[HSE] Cu2ZnZrS4 in Pmn21: calculated smallest valence-to-conduction band gap at the same k-point = 2.385 eV, m_h* (harmonic average over directions) = 0.927 m0
[HSE] B3Al5As3Bi5 in R3m: calculated VBM–CBM gap = 0.0 eV
[MS-B86bl] Zn2TlNaP2 in #164: E_f = -0.2 eV/atom
[r²SCAN] Bi2VZr3Ti3 in #189, lattice parameters set to Hf3Zr3VBi2 values: mean distance to the closest neighbouring atom = 2.825 Å, average of the 2 shortest interatomic distances from the Ti site = 2.588 Å